crystal  space group  case  theory  remark  Eb(solute–vacancy), with Eb > 0 for attraction [eV]
orthorhombic RhSi  Pnma, No. 62  vacancy-mediated Cd diffusion, on Si's site, paired with a vacancy of Si, axes b < a < c  PBEsol on r2SCAN geometries  not checked against measurements  0.40
Ni2Al3  P-3m1  Pd migration by the vacancy mechanism, on Ni's site, paired with a vacancy of Ni  PBEsol on r2SCAN geometries  not checked against measurements  0.04